| Formula | Space group | Case | Method | Remark | E_surf [J m-2] |
|---|---|---|---|---|---|
| (110) IrMnTaTi surface | F-43m | 8.7 Å film | rMS-RPBEl | doubtful: it includes the strain energy of another functional's geometry | 2.3 |
| (100) In7Pd2Ca surface | I4/mmm | 9.2 Å film | HSE12 | doubtful: it includes the strain energy of another functional's geometry | 0.8 |
| (100) CrW5 surface | C2/m | 9.3 Å film | r2SCAN | - | 4.0 |
| Sc4Ir3 | R-3m | (0001) surface, 7.3 Å film | HSE06 | doubtful: it includes the strain energy of another functional's geometry | 1.1 |
| (110) plutonium monobismuthide surface | Fm-3m | 13.4 Å film | PBEsol | not the ground state | 1.0 |
| (10-11) NiHfSi surface | R-3m | 7.0 Å film | r2SCAN | - | 2.1 |
| (100) Pt8Hf surface | I4/mmm | 16.8 Å film | r2SCAN | - | 2.3 |
| ScSbTe3 | Pnma | (010) surface, 4.2 Å film | PET-OMat-S (machine-learned potential) | - | 0.2 |
| (010) Zn3S2Te surface | Imm2 | 11.9 Å film | MS1 | doubtful: it includes the strain energy of another functional's geometry | 0.5 |
| MgRuGa | Amm2 | (100) surface, 6.3 Å film | r2SCAN | - | 1.4 |
| Ag2Al | P4/nmm | (100) surface, 5.7 Å film | MS-PBEl | doubtful: it includes the strain energy of another functional's geometry | 0.8 |
| (010) RhIrLa2Mg4 surface | Amm2 | 4.1 Å film | PET-OMAD-S (machine-learned potential) | - | 0.8 |